Simulation summary

| compound | space group | case | functional | remark | result |
|---|---|---|---|---|---|
| α-quartz SiO$_{2}$ | - | Cd incorporated on the Si sublattice, net magnetization 1 μB (q = -1), 0 μB (q = -2) | DD-r2SCAN | such values missed their lab check | classical (Franck-Condon) emission energy for radiative electron capture at charge -1 3.72 eV; optical ionization energy (vertical) for electron detrapping from charge -2 7.07 eV; vertical emission energy for recombination of a valence band hole with the defect in charge state -2 3.51 eV; vertical photoionization energy for hole emission from charge state -1 6.86 eV |
| hydroxyl-covered (0001) face of alpha-Al$_{2}$O$_{3}$ bearing 15.3 bridged OH groups per square nanometre | - | surface O atom (bonded to H and 2 Al, and to In of the adsorbate; donating 2 H bonds to O; 0.1 Å above the adsorbate-free surface's top heavy atom) beside the adsorbed product of the step O-H* + InMe3 → O-InMe2* + CH4, adsorbate coverage of 0.73 per nm² | PBEsol ΔSCF on r2SCAN+rVV10 geometries | its lab check passed, but had no case like this; the product may have lower forms | oxygen 1s ionisation energy referred to the adsorbate-free surface's vacuum level after calibration against a single measured line 536.01 eV; E$_{B}$(O 1s) − E$_{B}$(substrate O 1s) 1.67 eV |
| N-on-S substitutional defect in unsupported monolayer 2H-MoS$_{2}$ subjected to 2% equibiaxial compression | - | - | r2SCAN+rVV10+SOC | such values missed their lab check | E(+/0) - E$_{VBM}$ -0.32 eV; E$_{CBM}$ - E(+/0) 2.25 eV; position of the +1/0 defect transition level relative to E$_{vac}$ -6.35 eV; E(0/−) - E$_{VBM}$ 0.79 eV; E$_{CBM}$ - E(0/−) 1.13 eV; position of the 0/-1 defect transition level relative to E$_{vac}$ -5.24 eV |
| an isolated pair of neutral Ni and Rb atoms | - | lowest electronic state found | scalar-relativistic r2SCAN | - | energy of the second-lowest electron configuration found relative to the lowest at r = 0.25 Å 0.68 eV; energy of the second-lowest electron configuration found relative to the lowest at r = 0.35 Å 0.91 eV; energy of the second-lowest electron configuration found relative to the lowest at r = 0.4 Å 0.46 eV; energy of the second-lowest electron configuration found relative to the lowest at r = 0.45 Å 0.95 eV; energy of the second-lowest electron configuration found relative to the lowest at r = 0.5 Å 0.07 eV; energy of the second-lowest electron configuration found relative to the lowest at r = 0.6 Å 0.25 eV |
| wurtzite GaN with Ca on 12.5% of the cation sites and Si on 12.5% of the cation sites | - | stress-free, one quasi-random Ga36Ca6Si6N48 cell, uniform polarization reversal through the layered hexagonal structure | r2SCAN+rVV10 | not checked against measurements | activation barrier for ferroelectric switching 414.2 meV per formula unit; E$_{reversed}$ − E$_{initial}$ (dopants fixed in place) -4.2 meV per formula unit; P$_{sp}$ (half the switching charge along c) 129.9 μC/cm2 |
| bixbyite In$_{2}$O$_{3}$ | Ia-3, #206 | P incorporated on the In sublattice, In(C2) site, q = +2, without phonon-carrier scattering | r2SCAN + T-matrix and Boltzmann transport | this method missed its lab check on dopants that give free carriers; the defect's scattering is probably a little low | lattice thermal conductivity κ$_{L}$ (300 K, 1e17 defects/cm³) 13.4 W m-1 K-1; lattice thermal conductivity at 300 K for a defect concentration of 1 × 10¹⁸ cm⁻³ 13.3 W m-1 K-1; κ$_{ph}$ (T = 300 K, n$_{def}$ = 1 × 10¹⁹ cm⁻³) 12.3 W m-1 K-1; phononic thermal conductivity at 300 K with 1 × 10²⁰ defects per cubic centimeter 8.34 W m-1 K-1 |
| isolated neutral K–I atom pair | - | most stable electronic state found within the spin-unrestricted approach | scalar-relativistic LDA | unlike r2SCAN's | 2M_S at R = 1.3 Å 0.00 |
| hydroxylated m-HfO$_{2}$(-111) with terminal and bridging OH coverages of 2.3 and 2.3 nm⁻² | - | surface O atom (bonded to H and 3 Hf; 1.1 Å below the adsorbate-free surface's top heavy atom) beside intact adsorbed acetylacetone (enol), adsorbate coverage of 0.76 per nm² | HSE06 ΔSCF on r2SCAN+rVV10 geometries | its lab check passed, but had no case like this; at best metastable, as a reacted form is lower; a bond of the surface opens | oxygen 1s ionisation energy referred to the adsorbate-free surface's vacuum level after calibration against a single measured line 537.40 eV; E$_{B}$(O 1s) − E$_{B}$(substrate O 1s) 2.21 eV |
| wurtzite Al$_{0.75}$Sc$_{0.25}$N(0001) sandwiched between short-circuited Zr-terminated ZrB$_{2}$(0001) electrodes | - | abrupt-interface single-domain slab with 8 cation planes, minority cations forming ordered zigzag chains, film lattice imposed in plane on AlB$_{2}$-type ZrB$_{2}$ | r2SCAN+rVV10 | not checked against measurements; carriers spilled into the film in r2SCAN+rVV10, so barriers and fields reflect a pinned band edge, not the interface | out-of-plane polarization P$_{z}$ of the film's central structure, evaluated at zero field with the nonpolar layered hexagonal phase as the reference 124.6 μC/cm2; D at the film center 130.0 μC/cm2 |
| clean Ru(0001) | - | pentakis(dimethylamido)tantalum adsorbed on a full inhibitor layer of acetylacetone (enol) (bound by Hacac → C5H7O2* + ½ H2; 2.5 per nm²), less one molecule per cell,, surface cell area 1.57 nm² | rev-vdW-DF2//r2SCAN+rVV10 | not checked against measurements | adsorption energy for molecular (undissociated) adsorption, negative if favorable -0.93 eV |
| amorphous TiO2 with 4.1 OH per nm² | - | reaction [C6H5N]H* + Hf(NMe2)4 → [C6H5N]Hf(NMe2)3* + HNMe2 (Hf(NMe2)4 = tetrakis(dimethylamido)hafnium) at a full inhibitor layer of aniline (bound by aniline + OH* → C6H6N* + H2O; 2.7 per nm²), 1.46 nm² cell, gas at 10 Pa | transition-state theory on r2SCAN+rVV10 | not checked against measurements; one patch of a glass that a learned potential made; with estimated vibrations | log10 A (s⁻¹), reaction from the adsorbed state, 250 °C 13.1; log10 of the forward rate constant from the adsorbed state (s⁻¹) at 250 °C -4.3 |
| reaction MoCp2* + H* → Mo(Cp)* + CpH* on Si-terminated tetragonal MoSi2(112) | - | - | harmonic transition-state theory on optB88-vdW//rev-vdW-DF2 | the same calculation in rev-vdW-DF2 missed its lab check on barriers; the surface itself rearranges; the saddle is only one stage's, and another may be higher; DFT didn't follow the whole path | log10 of the forward rate constant in s⁻¹ at 200 °C, per site at unit coverages -0.8; log10 of the forward rate constant in s⁻¹ at 300 °C, per site at unit coverages 1.5; log10 of the forward rate constant in s⁻¹ at 400 °C, per site at unit coverages 3.2; log10 of the reverse rate constant in s⁻¹ at 300 °C, per site at unit coverages -14.3 |
| InGaZnO$_{4}$ | P2/m, #10 | Os incorporated on the Ga sublattice, Ga and Zn ordered in rows, charge +3, spin 1, about Cs symmetry, nucleus: O with 1 Os at 1.80 Å, 1 Ga at 2.10 Å and 1 Zn at 2.19 Å, 1.8 Å from the atom with the most spin, mean of 2 alike | DD-PBE0 on HSE06 geometries | - | isotropic ¹⁷O hyperfine constant A$_{iso}$ -7.40 MHz; anisotropic part b of the ¹⁷O hyperfine interaction (A∥ = a$_{iso}$ + 2b) -14.0 MHz; C$_{Q}$(¹⁷O) 6.44 MHz; Voronoi spin population of the atom 0.148 electrons |
| the gas-phase ion-pair formation e⁻ + V(O)H → VH⁺ + O⁻ + e⁻ | - | - | CCSD(T)//ωB97X-D3(BJ) | not checked against measurements; some of this molecule's thresholds have a large triples correction | thermodynamic energy threshold E$_{thr}$ at 0 K 12.22 eV |
| gaseous FeI2(CO)2 | - | name: dicarbonyldiiodoiron | ωB97M-V//ωB97X-D3(BJ) | a ground state's spin is unsure | ground-state 2S + 1 value 5 |
| bare W(110) | - | ordered monolayer of the alkyne C12H5F17 (R-C≡CH → RCC* + ½ H2, R = 1H,1H,2H,2H-perfluorodecyl), 2.83 molecules per nm², 1 per cell | rev-vdW-DF2 | not checked against measurements | ΔE$_{rxn}$ per molecule (vs uncoated surface + gas, negative if favourable) -4.39 eV; areal reaction energy ΔE/A (uncoated surface and gas as reference, ΔE < 0 favorable) -12.4 eV/nm²; Φ$_{bare}$ 5.08 eV |
| 4H-SiC | P63mc | Al on Si's site next to interstitial H, 4H polytype, charge -1, spin 1/2, on the quasi-cubic site of Si, about Cs symmetry, nucleus: C with 4 Si at 1.88 to 1.91 Å, 2.3 Å from the atom with the most spin | r2SCAN on HSE06 geometries | this charge is never the stable one | Voronoi spin population of the atom 0.035 electrons |
| adsorbed AlH(CH$_{3}$)Cl on Al/Ni-terminated NiAl(110) | - | - | rev-vdW-DF2 | - | d$_{min}$(Al–Ni), adsorbate Al to surface Ni 2.46 angstrom; shortest Al(adsorbate)–Al(surface) bond length 2.85 angstrom; d$_{min}$(Cl–Al), adsorbate Cl to surface Al 2.49 angstrom; d$_{min}$(H–Ni), adsorbate H to surface Ni 1.56 angstrom; internal Al-C bond length of the adsorbate 1.96 angstrom; internal C-H bond length of the adsorbate 1.10 angstrom |
| reaction SiHCl* → SiH* + Cl* on Si-terminated ZrSi2(021) (axes c < a < b) | - | - | harmonic transition-state theory on optB88-vdW//rev-vdW-DF2 | the same calculation in rev-vdW-DF2 missed its lab check on barriers | log10(k$_{1}$/s⁻¹), forward step, T = 200 °C 8.5; log10(k$_{1}$/s⁻¹), forward step, T = 300 °C 9.2; log10(k$_{1}$/s⁻¹), forward step, T = 400 °C 9.7; log10 of the reverse rate constant in s⁻¹ at 300 °C, per site at unit coverages 2.9 |
| reaction MoO2I2(g) + 2 SiH4(g) → Mo(s) + 2 SiO(g) + 4 H2(g) + 2 I(g) | - | - | ωB97M(2) with measured sublimation enthalpies | the same calculation in ωB97M-V missed its lab check | ΔH$_{r}$ at 298 K 4.69 eV |
| diamond cubic Si | - | B–C defect pair ($\mathrm{B_{Si}}$–$\mathrm{C_{i}}$), charge state 0, C_2v symmetry | PBEsol at r2SCAN's lattice | - | bond length r(B–C) at the defect centre (64-site cell, one-point Brillouin-zone sampling) 1.474 angstrom |
| wurtzite GaN | P6$_{3}$mc, #186 | Sn–vacancy defect pair ($\mathrm{Sn_{Ga}}$–$\mathrm{Va_{Ga}}$), charge -1, spin 1/2, about C1 symmetry, nucleus: Ga with 4 N at 1.92 to 1.95 Å, 1.93 Å from the atom with the most spin | r2SCAN on HSE06 geometries | the isotropic part lacks core polarization; in a test radical the isotropic part was over 25% off the all-electron value | ⁶⁹Ga isotropic hyperfine coupling -99.2 MHz; ⁶⁹Ga anisotropic hyperfine parameter b (A∥ = a + 2b) 3.01 MHz |
| an O vacancy holding one H in amorphous In-Ga-Zn oxide (In:Ga:Zn = 1:1:4) | - | Fermi level at the conduction band minimum, against ½O2 and ½H2 | hybrid DFT (HSE06) | a learned potential made the glass; not checked against measurements; some of its traps are shallow in r2SCAN, and may ionise in a larger cell | σ(E$_{f}$) over sites, q = -1 0.47 eV |
| [Ru(OH)(H$_{2}$O)$_{5}$]⁺ cation in water | - | singlet octahedral complex | ωB97M-V/SMD//B3LYP-D4 with no outer waters | - | E$_{HOMO}$ -7.469 eV; orbital energy of the possibly diffuse LUMO 0.430 eV; solvation energy from a continuum solvent model -342.8 kJ/mol; electric dipole moment μ (centre-of-mass origin) 5.68 D |
| C$_{2}$H$_{4}$* → 2 CH$_{2}$* on Si-terminated TaSi$_{2}$(10-12) | - | - | harmonic transition-state theory on r2SCAN+rVV10//rev-vdW-DF2 | the same calculation in rev-vdW-DF2 missed its lab check on barriers; the surface itself rearranges | log10(k$_{1}$/s⁻¹), forward step, T = 200 °C 3.0; log10(k$_{1}$/s⁻¹), forward step, T = 300 °C 4.8; log10(k$_{1}$/s⁻¹), forward step, T = 400 °C 6.2; log10 of the reverse rate constant in s⁻¹ at 300 °C, per site at unit coverages 1.9; log10 γ at 300 °C, γ = reaction probability per gas-surface collision -1.5 |
| NaSn5 | P-421m | r2SCAN structure | HSE06 + Boltzmann transport with a constant mean free path | the same calculation in r2SCAN missed its lab check; so anisotropic that a polycrystal's value can lie far from the mean | 1/(e·abs(mean R$_{H}$)) at 295 K 0.281 ×10²² cm⁻³; carrier Hall mobility normalised to a mean free path of 1 nm at 295 K 7.24 cm²/(V s) |
| gas-phase reaction NbCl4(NH2) → NbCl4 + NH2 | - | - | CCSD(T)//PBE0-D3(BJ) | not checked against measurements | BDE at 298 K 281.6 kJ/mol |
| Co substituting for Ru at the Σ5 (310)[001] symmetric tilt grain boundary in CsCl-type RuAl | - | 3.55 solute atoms per nm² | r2SCAN + Landauer transport | this method missed its lab check on pure metals' clean boundaries; what a magnetic solute adds depends strongly on the functional; may not be converged | spin-resolved specific resistance (spin up) 4.62 fΩ m²; spin-down channel area-specific resistance 3.83 fΩ m² |
| ZrO$_{2}$ (polar orthorhombic Pca2₁) doped with Lu on 18.8% of the cation sublattice and charge-balanced by vacancies on 4.69% of O sites | - | σ = 0, Zr$_{26}$Lu$_{6}$O$_{61}$ SQS (one configuration), homogeneous P reversal through P4_2/nmc | r2SCAN+rVV10 | not checked against measurements; the polar phase is strongly distorted; the reversed state isn't stable | energy barrier to attain the tetragonal phase 3.6 meV per formula unit |
| gas-phase reaction e + CHI$_{2}$ → CI$_{2}$ + H⁺ + 2e | - | - | PBE0-D3(BJ)//ωB97X-D3(BJ) | not checked against measurements | thermodynamic energy threshold E$_{thr}$ at 0 K 17.58 eV |
| rutile cell of 16 TiO$_{2}$ formula units with 2 Ti replaced with Dy and 1 O atom removed | - | stress-free P1 structure, lowest-energy arrangement identified | r2SCAN+rVV10 | not checked against measurements; the rutile cell is partly reconstructed; the rutile cell can't hold a distortion that may lower it; 4f levels left out | oxygen character of the valence-band-edge states 0.98; Ti weight at the conduction band minimum (CBM) 0.93; O weight at the conduction band minimum (CBM) 0.06 |
| gaseous Si(nPr)Cl2 | - | name: dichloro(propyl)silicon | PBE0-D3(BJ)//ωB97X-D3(BJ) | this method's mean absolute error is over its lab check's limit | adiabatic EA 2.07 eV |